crystal & space group & system & method & remark & result \\
\hline
SrLaMgTaO$_6$ & Pc & point defect Zr$_\text{La}$ & r2SCAN with HSE06 band edges & - & E(+1/0) - E$_{VBM}$ 4.74 eV; donor ionization energy (+1/0) 1.06 eV \\
MgZnSe$_2$ (magnesium zinc selenide) & I-42d & point defect V$_\text{Zn}$ & r2SCAN+rVV10 with HSE06 band edges & further charges may be stable & E$_{ZPL}$ (electron capture, initial charge -1) 1.47 eV; E$_{rel}$ (e⁻ capture at q = -1) 0.52 eV; mean phonon energy E$_{ph}$ for capture of an electron by the -1 charge state 25 meV; lower limit on the Huang–Rhys factor for electron capture by a center of charge -1 21.1; classical energy barrier to non-radiative electron capture by the defect in charge state -1 0.43 eV; photoluminescence peak energy for radiative recombination of a conduction-band electron with the defect in charge state -1 0.95 eV \\
Bi12SnO20 & I23 & F on O's site, site 8c at 0.39 0.39 0.39, in the growth that favours it most & r2SCAN with HSE06 band edges & - & ΔH$_f$ (E$_F$ = E$_{VBM}$ + E$_g$/2) -0.14 eV \\
cubic AlAs & - & point defect Ti$_\text{Al}$ & r2SCAN with HSE06 band edges & - & E$_{ZPL}$ (electron capture, initial charge +1) 1.08 eV; E$_{rel}$ (e⁻ capture at q = +1) 0.16 eV; mean phonon energy E$_{ph}$ for capture of an electron by the +1 charge state 41 meV; lower limit on the Huang–Rhys factor for electron capture by a center of charge +1 3.8; classical energy barrier to non-radiative electron capture by the defect in charge state +1 1.38 eV; photoluminescence peak energy for radiative recombination of a conduction-band electron with the defect in charge state +1 0.93 eV \\